Simulation summary

At the ωB97M-V//r2SCAN+rVV10 with a CCSD(T) cluster correction level, the reaction N-H* + SiH3(NSi2H6) → N-SiH3* + disilazane (first ligand exchange) on β-Si3N4(0001) with 6.0 NH2 and 6.0 NH per nm² (1.50 nm² cell) (remark: not checked against measurements) shows an adsorption energy before reaction (negative if bound) of -0.55 eV, a ΔE_rxn from the separated reactants to the separated products of -0.19 eV, a product-complex energy relative to the separated reactants (products adsorbed, not yet desorbed) of -0.62 eV and a desorption energy of the gaseous product of 0.43 eV. According to HSE06 on r2SCAN geometries, the prismatic-plane stacking fault on (11-20) in indium arsenide (P6_3mc, No. 186) (fault vector 1/2[1-101]) (remark: not checked against measurements; the cell has little or no gap) has a planar fault energy of 331 mJ/m². According to B3LYP-D4/C-PCM, the 3rd TS of Ti-O scission in TiO2 wet etching (etchant HCl, water solvent, cluster model TiF3-OTi(OH)3) (3 further explicit waters, etchant at 1 mol/L, its parts already together, a path on which the metal first binds the new group; at this point: Ti-O breaks) has a d(Ti–O) for the bond to the leaving group of 3.210 Å and a magnitude of the imaginary vibrational frequency of 70 cm^-1. At the r2SCAN level, LiNbO3 (R3c) (LiNbO3-type structure, in tension along [10-11], other stresses relaxed) (remark: the structure may change to another form before the highest stress; past the first instability in r2SCAN) shows a transverse strain perpendicular to the loading direction and to [-12-10] at 22.5% tensile strain of -2.6 %. At the RPBE//rev-vdW-DF2 level, SiH2N(CH3)2 adsorbed on Si-terminated ZrSi2(021) (axes c < a < b) (remark: the same calculation in rev-vdW-DF2 missed its lab check) shows a formation energy (gas-phase reference states: CH4, NH3, SiH4, H2) of 1.59 eV. According to PBE0-D3(BJ), gaseous CoCp(CO)(NMe3) (remark: a ground state's spin is unsure) has a closest Co-C separation between the central atom and its ligands of 1.782 Å, a maximum Co-C distance between the central atom and its ligands of 2.265 Å, a d_Co-N (central atom-ligand bond) of 2.252 Å, an intrinsic atomic orbital (IAO) charge of the central Co atom of 0.85 e and a QTAIM atomic charge q(Co) at the central atom of 0.78 e. According to HSE06, V_O with added H near the a-HfO2/a-InGaZnO4 interface (within non-crystalline HfO2, 1.1 Å from interface no. 1) (remark: one site in one model; the passivant doesn't stay bonded at the defect; its depth differs with its charge) has a total spin magnetisation in charge state +2 of 1 μB, a H–O bond length, the shortest bond of the H atom, in charge state +2 of 0.964 Å, a Q(H) from IAO analysis, charge state +2 of 0.39 e and a largest Hirshfeld-projected spin on any one atom, an Hf atom, charge state +2 of 0.31 μB. At the ωB97M-V//ωB97X-D3(BJ) level, the gas-phase electron-impact dissociative ionization e + C2F5CN → CF2CN⁺ + CF3 + 2e (parent molecule: pentafluoropropionitrile) shows a thermochemical reaction threshold ΔE(0 K) of 13.18 eV.